Simulation summary

Compound & Symmetry & Case & Functional & Result \\
\hline
Ru$_4$GeSi & P4/mmm, tetragonal & - & DFT (r2SCAN) & DOS within ~0.2 eV of E$_F$ 1.207 states/eV per atom; isotropically averaged Drude plasma energy 6.921 eV; basal-plane Drude plasma energy ħω_p 7.116 eV; c-axis unscreened plasma energy 6.513 eV; ρ × λ (directional average) 5.394 10⁻¹⁶ Ω m²; in-plane ρλ product 5.182 10⁻¹⁶ Ω m² \\
AgRhMg$_4$ & P4/mmm, tetragonal & 1.5 GPa & DFT (r2SCAN) & DOS within ~0.2 eV of E$_F$ 0.264 states/eV per atom \\
WGeSi & C2/c, monoclinic & - & hybrid DFT (HSE06) & DOS within ~0.2 eV of E$_F$ 0.278 states/eV per atom \\
Ta$_2$Si & I4/mcm, tetragonal & biaxially strained by -2.4% in the (110) plane & OFR2 & DOS within ~0.2 eV of E$_F$ 0.521 states/eV per atom; strain energy E$_s$ 26.78 meV/atom; average in-plane stress (tensile positive) -11.62 GPa \\
Hf2N & I41/amd & - & HSE12s & DOS within ~0.2 eV of E$_F$ 0.353 states/eV per atom \\
Al$_3$Ru$_2$ & P-3m1, trigonal & - & DFT (LDA) & DOS within ~0.2 eV of E$_F$ 0.355 states/eV per atom \\
Pb3Ge7 & R3m & - & DFT (LDA) & DOS within ~0.2 eV of E$_F$ 0.284 states/eV per atom \\
Ag3CeBi2 & P-3m1 & - & DFT (r2SCAN) & DOS within ~0.2 eV of E$_F$ 0.031 states/eV per atom; spin polarisation of the electronic states near the Fermi level -26.18 %; highest spin moment of any atom 1.064 μB \\